{"compound": "Ba4 Br1 Cl1 F4 I2", "space_group": "I4mm, #107", "method": "SevenNet-l3i5 (machine-learned potential)", "Voigt–Reuss–Hill shear modulus [GPa]": 11.59, "E_VRH [GPa]": 29.83, "highest Gamma-point phonon wavenumber of the calculated cell [cm⁻¹]": 278.7, "mixing enthalpy with respect to P4mm Ba2F2BrI and P4mm Ba2F2ClI [meV per atom]": 0.829, "Poisson's ratio (Voigt–Reuss–Hill average)": 0.287, "longitudinal wave speed cL in a polycrystal [km s⁻¹]": 2.849}
{"compound": "Ga1 Se1 Te1 Tl1", "space_group": "P-3m1, #164", "method": "DFT-LDA", "remark": "doubtful: it includes the strain energy of another functional's geometry", "ΔHf [eV atom⁻¹]": -0.20}